First-principles data

ordered Bi₂Se₁.₅S₁.₅ (space group R3m) was studied in r2SCAN+D4, where its ε_misfit for the best simple lattice match to h-BN(0001) without symmetry breaking equals 6.08 %.